Calculated properties

Formula, Symmetry, System, experiment, Theory, Remark, Result
trigonal tin(IV) selenate, P-3, -, -, r2SCAN+rVV10, -, volume 13.8 Å³ per atom
monoclinic Co3Ir7, C2/m, -, -, r2SCAN, -, volume 13.4 Å³ per atom
orthorhombic HfTa2C2, Fddd, -, -, r2SCAN, -, bulk modulus 232 GPa
trigonal ThOs2P2, P3221, -, -, r2SCAN+rVV10, -, shear modulus 74 GPa; Young's modulus 198 GPa
tetragonal SrHfAsN, P4/nmm, -, -, r2SCAN, -, formation energy -1.56 eV per atom
cubic Ti7NbN8, Fm-3m, "neutral N vacancy (VN), N-rich", -, r2SCAN, -, formation energy 2.73 eV
monoclinic Ti2W3SbAs9, C2/m, -, -, r2SCAN, -, volume 17.8 Å³ per atom
trigonal Bi3Mg2Br4, P3, -, -, r2SCAN+rVV10, -, formation energy -1.10 eV per atom
monoclinic Mg35Mn4GeO40, Cm, "neutral Mn vacancy (VMn), Mn-rich", -, r2SCAN+U, -, formation energy -0.47 eV
(2 1 0)-oriented orthorhombic TaNiB surface, Pnma, no spin, -, r2SCAN, -, surface energy 3.06 J/m²
spinel Mn ferrite, -, -, -, r2SCAN+U, -, mean surface energy of the equilibrium shape 1.39 J/m²; flatness of the equilibrium shape 1; elongation of the equilibrium shape 1; formation energy of a 5 nm particle -1.704 eV per atom
orthorhombic GaAl2N3, Cmc21, -, -, an optimally tuned hybrid (PBE-based), -, tuned share of exact exchange at short range 27.0 %; spread of the Wannier function that it's tuned on 1.30 Å²
(1 2 0)-oriented orthorhombic MnGaN2 surface, Pna21, -, -, r2SCAN, may be polar, surface energy 1.46 J/m²
α-Al2O3, R-3c, -, "shear modulus 158 GPa (corundum, ceramic, 99.9% pure, 1-6 um grains), Young's modulus 390 GPa (99% Al2O3 ceramic)", r2SCAN, -, shear modulus 165 GPa; Young's modulus 407 GPa
trigonal Ta2CdC, P-3m1, -, -, PBEsol, -, formation energy -0.45 eV per atom
cubic Ta3Al2C, P4132, -, -, r2SCAN, -, volume 14.6 Å³ per atom
(1 0 0)-oriented tetragonal Ca2Sn5Te8 surface, P4/mmm, -, -, r2SCAN+rVV10, -, surface energy 0.34 J/m²
tetragonal Rh3Si, I4/mcm, -, -, r2SCAN, -, density 10.49 g/cm³; energy above competing phases 45 meV/atom; cohesive energy 5.76 eV/atom; states at Fermi level 0.80 per eV per atom
orthorhombic LaNiInH2, Amm2, -, -, r2SCAN, -, density 7.06 g/cm³; energy above competing phases 57 meV/atom; cohesive energy 3.62 eV/atom; states at Fermi level 0.29 per eV per atom
monoclinic Sr6O5S, C2/m, -, -, r2SCAN, -, shear modulus 49 GPa; Young's modulus 123 GPa
La2Ir2O, Fd-3m, -, -, r2SCAN, -, bulk modulus 150 GPa
(0 0 1)-oriented tetragonal CaNiSi surface, P4/nmm, slab: large, -, r2SCAN, -, adsorption energy of H by r2SCAN -0.15 eV; adsorption energy of N by r2SCAN -1.32 eV; adsorption energy of H less that of N by r2SCAN 1.17 eV
monoclinic CsTi2W5Si14N28, Pm, -, -, r2SCAN, -, shear modulus 45 GPa; Young's modulus 113 GPa
OsIn2Ga, P42/mnm, -, -, r2SCAN+rVV10, -, formation energy -0.13 eV per atom